Calculated properties

Q: What does ωB97M-V//r2SCAN+rVV10 give for the reaction O-H* + (O)2Si(OEt)2* → (O)3Si(OEt)* + EtOH (later ligand exchange; following O-H* + Si(OEt)4 → O-Si(OEt)3* + EtOH and then O-H* + O-Si(OEt)3* → (O)2Si(OEt)2* + EtOH; the grafted Si is bonded to two O of the surface) on amorphous SiO2 with 4.1 OH/nm² (surface cell area 1.45 nm²) (remark: not checked against measurements; may be largely strain; one patch of a glass that a learned potential made)?
A: The net reaction energy to the desorbed, separated products is 1.71 eV, the ΔEr to the adsorbed product state, prior to desorption is 0.92 eV and the energy needed to release the adsorbed product into the gas phase is 0.79 eV.

Q: What does RPBE give for the Σ13 [-111](431) symmetric tilt boundary in CsCl-type NiAl (remark: not checked against measurements)?
A: The interfacial energy of the grain boundary is 0.990 J/m^2.

Task: estimate the r2SCAN-D4/SMD//B3LYP-D4 result for the aqueous cleavage of the Si-O bond of Si(OSiH3)F2-OSiH3 (a cluster model of SiO2) by H3PO4 with H3O⁺ (3 further explicit waters, etchant at 1 mol/L, its parts already together, associative path) (remark: this method missed its lab check; in ωB97M-V/SMD it lies below a neighboring minimum, so is no barrier from that side).
Answer: G(TS1) − G(separated reactants) for Si–O formation at 25 °C 52.8 kJ mol⁻¹ and relative Gibbs energy of TS2 (hydrogen transfer, 25 °C, separated reactants as zero) 39.4 kJ mol⁻¹

Q: What does r2SCAN meta-GGA give for P on Si's site next to interstitial H in HfSiO4 [I41/amd] (charge 0, Cs symmetry, atom: the defect's P, with 1 H and 4 O as neighbours)?
A: The largest eigenvalue of the on-site force-constant matrix (all other atoms held fixed) is 53.8 eV/Å², the intermediate principal value of the onsite force-constant tensor Φii (all other atoms clamped) is 47.6 eV/Å² and the smallest eigenvalue of the on-site force-constant matrix with all other atoms held fixed is 42.4 eV/Å².

Task: estimate the transition-state theory on optB88-vdW//r2SCAN+rVV10 result for the reaction HfCp2Me2 → Hf(C5H5)2Me* + Me* (HfCp2Me2 = bis(cyclopentadienyl)dimethylhafnium) at a full inhibitor layer of pyridine (bound by pyridine → C5H4N* + ½ H2; 4.7 per nm²), less one molecule per cell, on bare W(110) slab (surface cell area 1.48 nm², p = 10 Pa) (remark: not checked against measurements; a product has no bond to the surface, and might desorb; an unconfirmed saddle; the product can fall back, so it assumes a further step that takes 1 s; with estimated vibrations).
Answer: log₁₀ of the net reaction rate per surface site (s⁻¹) at 150 °C, side reactions ignored -19.6, log₁₀ of the net reaction rate per surface site (s⁻¹) at 250 °C, side reactions ignored -19.0 and log₁₀ of the net reaction rate per surface site (s⁻¹) at 350 °C, side reactions ignored -18.6

Task: estimate the DLPNO-CCSD(T)/CBS//B3LYP-D4 plus ωB97M-V/SMD solvation with no outer waters and a literature proton hydration energy result for [Co(NH3)5(H2O)]³⁺(aq) ⇌ [Co(NH3)5(OH)]²⁺(aq) + H⁺(aq) (remark: the same calculation in ωB97M-V/SMD missed its lab check; the method's mean absolute error on like measurements is 4.4 log units).
Answer: pKa (25 °C) 1.7

Q: What does RPBE//rev-vdW-DF2 give for the cyclo[CH2CH2CHCHCH] ring on the Ru/Si termination of CsCl-type RuSi(110) (remark: the same calculation in rev-vdW-DF2 missed its lab check)?
A: The energy of formation from CH4(g) and H2(g) is 6.17 eV.

Q: What does HSE06 on r2SCAN+rVV10 geometries give for a (0001)-cut slab of B4 (wurtzite, P63mc) AlN with 6 cationic layers and vacuum on both sides (cell: 2×2, cell area: 33 Å², adsorbates per cell: 3 × (Cl⁻ on positive face + H⁺ on negative face)) (remark: not checked against measurements; sensitive to the arrangement of H)?
A: The E_vac at the face with positive polarisation charge referenced to E_vac at the face with negative polarisation charge is 4.54 eV.

Q: What does DFT (PBEsol) give for an anatase TiO2 supercell of 16 formula units with 2 Ti replaced by Ga and 1 O vacancy (lowest-energy arrangement identified, zero stress, space group P2/m, ideal anatase cell setting with a ≤ b) (remark: not checked against measurements)?
A: The lattice parameter a is 3.729 angstrom, the unit-cell edge length b is 3.811 angstrom, the c is 9.733 angstrom, the Vf.u. is 34.58 Å³ and the largest departure of a unit-cell angle from 90° is 0.6 deg.

Task: estimate the scalar-relativistic MP2 result for a neutral Ar atom interacting with a neutral V atom in vacuum (lowest state found, referenced to the free atoms) (remark: not checked against measurements).
Answer: V(r = 1.1 Å) 53.10 eV, V(r = 1.2 Å) 36.18 eV, V(r = 1.3 Å) 24.74 eV, V(r = 1.4 Å) 17.06 eV, V(r = 1.5 Å) 11.71 eV and V(r = 1.6 Å) 7.994 eV

Task: estimate the HSE06 hybrid DFT result for Cu4KSe3 [P4/mmm, tetragonal] (at the r2SCAN equilibrium geometry).
Answer: Sharvin conductance per unit area through the (001) plane 0.0969 ×10¹⁵ S/m², Sharvin conductance per unit area through the (100) plane 0.280 ×10¹⁵ S/m², Sharvin conductance per unit area through the (110) plane 0.266 ×10¹⁵ S/m², Sharvin conductance per unit area through the (101) plane 0.267 ×10¹⁵ S/m² and Sharvin conductance per unit area through the (111) plane 0.260 ×10¹⁵ S/m²

Q: What does DD-RSH-CAM give for interstitial Fe in monoclinic HfO2 [P21/c] (remark: a lower state may be missing; less sure for a partly filled d or f shell; the carriers may be the host's own; a charge may not be stable; this method missed its lab check)?
A: The transition level (4+/3+) above Ev is 0.78 eV and the transition level (4+/3+) below Ec is 6.00 eV.